1. hexagonal Zn2Sb2S5 in #194: r2SCAN+rVV10 density 4.36 g/cm³, energy above competing phases 135 meV/atom, cohesive energy 3.18 eV/atom
2. Rb2Ni(SO4)2·6H2O in P21/c: r2SCAN meta-GGA density 2.62 g/cm³, energy above competing phases -10 meV/atom, cohesive energy 3.94 eV/atom
3. trigonal Mg3Si2S6 in #163: r2SCAN+rVV10 density 2.47 g/cm³, cohesive energy 4.30 eV/atom
4. hexagonal Pt6InTe10 (platinum indium telluride) in #194, nonmagnetic calculation: r2SCAN+rVV10 density 10.29 g/cm³, cohesive energy 4.23 eV/atom, states at Fermi level 0.354 per eV per atom
5. rhombohedral K2Na2CdP2 (potassium sodium cadmium phosphide) in #166: r2SCAN meta-GGA density 2.27 g/cm³, energy above competing phases 51 meV/atom, cohesive energy 2.10 eV/atom
6. ScMnB4 in Pbam: r2SCAN meta-GGA density 4.51 g/cm³, energy above competing phases -28 meV/atom, cohesive energy 6.05 eV/atom, states at Fermi level 0.25 per eV per atom
7. La2MgNiO5 in P21/m: r2SCAN+U density 6.03 g/cm³, energy above competing phases 45 meV/atom
8. rhombohedral AlTiN (aluminum titanium nitride) in #160: r2SCAN meta-GGA density 3.93 g/cm³, energy above competing phases 151 meV/atom, cohesive energy 5.61 eV/atom, states at Fermi level 0.47 per eV per atom
9. Ni3CuGe4 in Pm: r2SCAN+rVV10 density 8.07 g/cm³, energy above competing phases 48 meV/atom, cohesive energy 4.55 eV/atom, states at Fermi level 0.36 per eV per atom
10. orthorhombic LuIrO4 (lutetium iridium oxide) in #36: r2SCAN meta-GGA density 9.64 g/cm³, energy above competing phases 149 meV/atom, cohesive energy 5.76 eV/atom, states at Fermi level 0.15 per eV per atom
11. hexagonal boron phosphide in #186: r2SCAN meta-GGA density 2.97 g/cm³, energy above competing phases -293 meV/atom, cohesive energy 5.27 eV/atom [measured: BP (F-43m): density 2.9 g/cm³, cohesive energy 5.04 eV per atom (heats of formation)]
12. CuAg2P in P1: r2SCAN+rVV10 density 8.12 g/cm³, energy above competing phases 58 meV/atom, cohesive energy 3.52 eV/atom, states at Fermi level 0.24 per eV per atom
13. monoclinic Au2SnO4 (gold tin oxide) in #7: r2SCAN+rVV10 density 10.00 g/cm³, energy above competing phases 90 meV/atom, cohesive energy 4.04 eV/atom
14. monoclinic Ag3ScZrTe5 (silver scandium zirconium telluride) in #11: r2SCAN+rVV10 density 6.94 g/cm³, energy above competing phases 23 meV/atom, cohesive energy 3.91 eV/atom
15. monoclinic LaCu3Sb2 (lanthanum copper antimonide) in #11: r2SCAN+rVV10 density 7.81 g/cm³, energy above competing phases 63 meV/atom, cohesive energy 4.20 eV/atom, states at Fermi level 0.31 per eV per atom
16. LaTa5N4 in P63/mmc: r2SCAN meta-GGA density 13.72 g/cm³, energy above competing phases 169 meV/atom, cohesive energy 7.34 eV/atom, states at Fermi level 0.32 per eV per atom
17. orthorhombic GaSnO2 (gallium tin oxide) in #33: r2SCAN+rVV10 density 5.95 g/cm³, energy above competing phases 255 meV/atom, cohesive energy 4.50 eV/atom
18. YNb3O6 in Immm: r2SCAN meta-GGA density 6.26 g/cm³, energy above competing phases 87 meV/atom, cohesive energy 6.95 eV/atom
19. orthorhombic Zr3PtB3 (zirconium platinum boride) in #63: r2SCAN meta-GGA density 8.78 g/cm³, energy above competing phases 63 meV/atom, cohesive energy 6.87 eV/atom, states at Fermi level 0.34 per eV per atom
20. monoclinic NiIrCl5 (nickel iridium chloride) in #15: r2SCAN+U+rVV10 density 4.79 g/cm³, energy above competing phases 7 meV/atom
21. monoclinic intermetallic Th5Ir2Pt2Cd in #10: r2SCAN meta-GGA density 13.83 g/cm³, energy above competing phases 47 meV/atom, cohesive energy 6.60 eV/atom, states at Fermi level 0.76 per eV per atom
22. triclinic Rh2ZrS5 (rhodium zirconium sulfide) in #2: r2SCAN+rVV10 density 5.36 g/cm³, energy above competing phases 138 meV/atom, cohesive energy 5.07 eV/atom
23. AuSbO in Pcca: r2SCAN+rVV10 density 8.51 g/cm³, energy above competing phases 284 meV/atom, cohesive energy 3.68 eV/atom, states at Fermi level 0.11 per eV per atom
24. triclinic MgWMo2Se6 (magnesium tungsten molybdenum selenide) in #2: r2SCAN+rVV10 density 7.11 g/cm³, energy above competing phases 117 meV/atom, cohesive energy 4.57 eV/atom, states at Fermi level 0.19 per eV per atom